When a Ga atom (with a share of the trapped electrons; neighbours O at 1.86, 1.92 and 1.99 Å; nearest metal In at 2.73 Å; 1.74 Å from the defect) at an O vacancy holding one H (charge -1; as H on metal; the missing O was bonded to 2 In and 1 Ga; nearest metals Ga at 1.7 Å, In at 1.8 Å, In at 2.2 Å, Ga at 3.3 Å and Zn at 3.5 Å) in amorphous InGaZnO₄ generated with a cooling rate of 3 K/ps is calculated with HSE06 on r²SCAN geometries (remark: such values missed their lab check; a learned potential made the glass; it may ionize in a larger cell; metals trap two of the electrons, and in HSE06 such forms are almost never as stable as charge +1; the sign means little, as η is near 1), the ⁷¹Ga quadrupole coupling constant (C_Q) is 22.4 MHz and the quadrupolar asymmetry is 0.96.